Computed values

theta-aluminum(III) oxide, hydrogen–hafnium defect pair (H(i)–Hf(Al)), charge -1, spin 1/2, on the Al site with 6 O at a mean 1.93 Å, about Cs symmetry by HSE06 -> integrated spin density summed over all Al sites 0.24 electrons, integrated spin density summed over all H sites 0.11 electrons, integrated spin density summed over all Hf sites 0.35 electrons, integrated spin density summed over all O sites 0.30 electrons
wurtzite aluminium nitride, hydrogen–magnesium defect pair (H(i)–Mg(Al)), charge +1, spin 1/2, about Cs symmetry by DD-PBE0 on HSE06 geometries -> integrated spin density summed over all Al sites -0.01 electrons, integrated spin density summed over all H sites 0.00 electrons, integrated spin density summed over all Mg sites 0.02 electrons, integrated spin density summed over all N sites 0.98 electrons